| Compound | Space group | System | Method | Remark | Axial ⁹¹Zr hyperfine coupling b (A∥ = a + 2b) [MHz] |
|---|---|---|---|---|---|
| baddeleyite (zirconia) | - | Cl_{O}–V_{O} center, charge +2, spin 1/2, on the O site with 3 Zr at a mean 2.09 Å and the O site with 3 Zr at a mean 2.09 Å, about C1 symmetry, nucleus: Zr with 5 O at 2.02 to 2.14 Å and 1 Cl at 2.43 Å, 3.61 Å from the atom with the most spin | r2SCAN on HSE06 geometries | hardly checked against measurements for such a metal; the orbital term is left out, and may be large; the isotropic part lacks core polarization; in a test radical the isotropic part was over 25% off the all-electron value | -6.40 |
| ordered Hf0.5Zr0.5O2 | No. 7 | Mg_{Hf}–Y_{Hf} center, polar orthorhombic phase, Hf and Zr in alternate (001) planes, charge 0, spin 1/2, about C1 symmetry, nucleus: Zr with 7 O at 2.06 to 2.27 Å, 2.1 Å from the atom with the most spin | r2SCAN on HSE06 geometries | a lower, rearranged state exists; the isotropic part lacks core polarization; in a test radical the isotropic part was over 25% off the all-electron value | -0.58 |